Relaxed structures from a DFT study of the ligand transfer F* + GeCl4 → Cl* + GeFCl3, which hands Cl to a top Zr atom (originally bonded to 6 F) on β-ZrF4(100)

They can include metastable forms and reference structures, such as a clean host or a free molecule. Learned potentials proposed many of the starting structures, and made any amorphous part.

A slab (Cl4F128GeZr32), relaxed in r2SCAN+rVV10 with the first 54 atoms held:
165
Lattice="12.5928 0 0 3.1541 12.1914 0 0 0 30" pbc="T T F"
F 8.293 0.229 6.013
F 3.203 1.425 6
F 3.574 6.325 6.014
F 11.076 7.521 6
F 10.513 4.226 6.604
F 6.764 6.041 6.618
F 5.794 10.322 6.604
F 14.638 12.137 6.618
F 1.495 4.386 6.896
F 9.369 10.482 6.896
F 5.878 0.895 7.079
F 13.751 6.991 7.079
F 4.005 3.724 7.285
F 11.879 9.819 7.285
Zr 4.113 1.719 7.613
Zr 2.83 5.574 7.57
Zr 11.987 7.815 7.613
Zr 10.704 11.67 7.57
F 10.845 2.102 8.087
F 6.126 8.197 8.088
F 8.74 5.354 8.188
F 4.021 11.45 8.188
F 11.486 5.972 8.32
F 6.767 12.068 8.32
F 4.787 5.819 8.4
F 12.66 11.915 8.4
Zr 11.532 0.152 8.48
Zr 10.416 4.125 8.471
Zr 6.812 6.248 8.48
Zr 5.697 10.221 8.471
F 7.436 0.999 9.049
F 2.662 2.151 9
F 2.717 7.094 9.049
F 10.536 8.247 9.001
F 0.376 1.393 9.327
F 5.309 2.244 9.284
F 8.855 3.015 9.265
F 12.305 3.808 9.312
F 6.688 4.335 9.289
F 8.249 7.488 9.327
F 13.182 8.34 9.285
F 4.135 9.111 9.265
F 7.586 9.904 9.312
F 14.561 10.431 9.289
F 2.225 4.56 9.396
F 10.1 10.656 9.396
F 10.72 0.757 10.428
Zr 7.088 2.545 10.386
Zr 1.327 2.974 10.4
F 10.132 5.055 10.414
F 6.001 6.853 10.428
Zr 2.369 8.641 10.386
Zr 9.201 9.069 10.4
F 5.413 11.15 10.414
F 1.833 1.196 11.449
F 14.08 7.046 11.435
F 9.703 7.285 11.449
F 6.209 0.96 11.452
F 8.642 1.644 11.491
F 3.094 3.348 11.497
F 8.029 4.053 11.463
F 13.399 4.64 11.546
F 3.92 7.738 11.484
F 10.967 9.43 11.488
F 3.311 10.152 11.46
F 8.663 10.741 11.535
F 12.281 2.462 11.566
F 5.622 3.477 11.556
F 7.561 8.555 11.562
F 13.501 9.571 11.558
Zr 9.381 5.388 12.345
Zr 4.661 11.49 12.345
F 12.211 0.1 12.364
Zr 10.608 1.463 12.368
F 10.29 3.484 12.394
F 7.494 6.191 12.366
Zr 5.886 7.563 12.366
F 5.573 9.588 12.385
F 12.963 11.781 12.745
F 5.095 5.683 12.755
F 11.391 5.681 12.773
F 6.665 11.786 12.777
F 2.694 5.187 13.15
F 12.472 7.884 13.147
F 10.559 11.268 13.101
F 4.613 1.789 13.172
Zr 4.303 3.817 13.175
Zr 13.404 5.995 13.154
Zr 12.17 9.914 13.169
Zr 8.677 12.076 13.16
F 2.18 7.384 13.949
F 1.497 0.662 13.971
F 6.912 1.227 13.996
F 9.293 1.776 13.982
F 2.655 2.852 14.035
F 13.074 4.056 14.041
F 8.62 4.325 14.031
F 9.385 6.745 13.96
F 4.574 7.89 13.965
F 10.534 8.933 14.046
F 8.367 10.138 14.032
F 3.894 10.435 14.016
F 11.803 1.858 14.094
F 6.237 3.636 14.067
F 7.088 7.962 14.071
F 14.077 9.763 14.084
F 4.859 0.175 15.102
Zr 0.975 2.33 15.143
Zr 7.816 2.706 15.122
F 4.19 4.598 15.113
F 12.761 6.3 15.099
Zr 8.85 8.397 15.131
Zr 3.098 8.832 15.122
F 11.999 10.718 15.093
F 9.612 3.161 16.1
F 4.877 9.243 16.101
F 2.635 1.499 16.212
F 6.044 2.201 16.203
F 1.901 3.924 16.244
F 8.077 6.751 16.191
F 3.502 7.027 16.169
F 10.483 7.546 16.224
F 13.94 8.319 16.229
F 0.281 0.681 16.282
F 8.249 0.953 16.257
F 9.741 9.986 16.261
F 12.194 3.047 16.489
F 7.415 4.195 16.546
F 7.439 9.132 16.458
F 2.684 10.359 16.491
Zr 4.486 1.109 17.05
Zr 3.366 5.148 17.044
Zr 12.378 7.215 17.045
F 11.483 5.348 17.108
Zr 11.212 11.215 17.054
F 6.718 11.455 17.142
F 5.43 5.716 17.163
F 13.274 11.609 17.165
F 4.111 3.216 17.381
F 14.103 6.067 17.443
F 11.942 9.268 17.359
F 9.353 12.156 17.436
Zr 10.645 3.578 17.911
Zr 7.331 5.738 17.907
Zr 5.99 9.575 17.933
Zr 15.179 11.871 17.909
F 11.088 1.492 18.131
F 9.294 5.331 18.205
F 4.467 11.036 18.162
F 7.045 7.646 18.449
F 4.588 8.452 18.59
F 9.043 2.906 18.724
F 4.229 1.115 18.919
F 3.533 5.306 18.912
F 12.158 7.175 18.911
F 11.312 11.312 18.926
F 0.738 1.098 19.126
F 11.821 3.812 19.387
F 6.816 4.942 19.528
F 6.885 10.114 19.509
Cl 14.537 10.816 19.899
Cl 2.259 3.263 20.618
Ge 1.154 1.514 20.824
Cl 5.402 12.059 21.48
Cl 11.919 1.732 21.809
